compound & case & functional & remark & activation barrier from the adsorbed reactant [eV] \\
\hline
cyclo[C(CH2CH3)(O)CHCCHCH]* → cyclo[C(CH2CH3)(O)CHCCCH]* + H* on Ir(100) & - & rev-vdW-DF2 & this method missed its lab check & 0.49 \\
reaction Rh(acac)(cod)* → Rh(acac)* + cod* on Rh(111) precovered with 5.7 NH per nm² & 1.57 nm² cell, acac: acetylacetonate, cod: 1,5-cyclooctadiene & rev-vdW-DF2 & this method missed its lab check on clean surfaces' barriers; only an estimate, as no saddle converged & 2.01 \\